First-principles data

MoCo2Pt, (100) surface slab, thickness ~7 Å, Rh replacing the outermost Co atoms by hybrid DFT (HSE06) -> theoretical VBM–CBM gap 0.0 eV
Ni5AgIn9 [P31m, trigonal] by SOGGA -> density of electronic states g(E) within roughly 0.4 eV on either side of the Fermi level 0.321 states/eV per atom
MoSSe [Pmmn, orthorhombic], two-dimensional crystal, thickness of 2 layers by r²SCAN+D3(BJ)-ATM -> IP 5.5 eV
Ra2AuO3, (001) surface slab, ~13 Å thick, indexed on the ordered crystal's axes, outermost Ra replaced by Ba by TM -> theoretical VBM–CBM gap 0.0 eV
ScNi6Ge4 [P-6m2], Sn substituting for Ge (9-fold site), 1 in 12 by hybrid DFT (HSE06) -> density of electronic states g(E) within roughly 0.4 eV on either side of the Fermi level 0.376 states/eV per atom
Fe5Ni6Cu [Cmmm, orthorhombic] by DFT (r2SCAN) -> density of electronic states g(E) within roughly 0.4 eV on either side of the Fermi level 0.613 states/eV per atom, degree of spin polarisation around EF -56.86 %, maximum site-projected spin moment 3.128 Bohr magnetons
Sr2Ti2Bi2OF2 [I4/mmm], (100) surface, 8.1 Å film by DFT (r2SCAN) -> density of electronic states g(E) within roughly 0.2 eV on either side of the Fermi level 0.365 states/eV per atom
CrPO5, two-dimensional crystal by hybrid DFT (HSE06) -> IP 9.0 eV
PdCo2AuIn6 [Pm, monoclinic] by DFT (r2SCAN) -> ρ_calc 9.589 g/cc, avg. NN distance rNN 2.699 Å, unit-cell edge length a 5.471 Å, unit-cell parameter b 4.486 Å, lattice parameter c 7.833 Å, β (conventional cell) 91.08 deg
(100)-oriented BaPt2GeBi surface [P21/m, monoclinic], 9.5-Å-thick slab by hybrid DFT (HSE06) (remark: doubtful: it includes the strain energy of another functional's geometry) -> surface formation energy 0.6 J/m²
(11-20)-oriented Ta2MoCrN4 surface [P-6m2, hexagonal], 7.1-Å-thick slab by DFT (r2SCAN) -> surface formation energy 2.6 J/m²
Zr4MoIn3 [P4/mmm, tetragonal] by hybrid DFT (HSE06) -> density of electronic states g(E) within roughly 0.4 eV on either side of the Fermi level 0.499 states/eV per atom
Cs2TaBr2I4 [C2/m, monoclinic], Ba incorporated on the Cs sublattice, 1/8 substitution by DFT (r2SCAN) (remark: doubtful: the result may have an error that comes from the set-up or the analysis) -> average distance from the dopant site to its 12 nearest neighbors 3.899 Å
Mg3Ga [R-3m, rhombohedral] by r²SCAN+D3(BJ)-ATM+SOC (remark: doubtful: it includes the strain energy of another functional's geometry) -> E_form -0.1 eV atom⁻¹
(110)-oriented NbNi surface [P4/mmm, tetragonal], 5.7-Å-thick slab by HISS+SOC -> theoretical VBM–CBM gap 0.0 eV
(101)-oriented Au2SiTe4 surface [I-42m, tetragonal], 15.6-Å-thick slab by HISS -> theoretical VBM–CBM gap 0.0 eV